Calculated properties

a-SiO2 at a surface coverage of 4.1 OH/nm², reaction O-H* + O-GeMe3* → (O)2GeMe2* + CH4 (later ligand exchange; following O-H* + GeMe4 → O-GeMe3* + CH4; the grafted Ge is bonded to one O of the surface), simulation box cross-sectional area: 1.45 nm2; transition-state theory on HSE06-D3(BJ)//r²SCAN+rVV10 (remark: r2SCAN+rVV10 missed its lab check on barriers; one patch of a glass that a learned potential made); decadic logarithm of the unimolecular rate constant in s⁻¹ for barrier crossing at 100 °C: -18.0; decadic logarithm of the unimolecular rate constant in s⁻¹ for barrier crossing at 200 °C: -11.7; decadic logarithm of the unimolecular rate constant in s⁻¹ for barrier crossing at 300 °C: -7.6; decadic logarithm of the unimolecular rate constant in s⁻¹ for barrier crossing at 400 °C: -4.7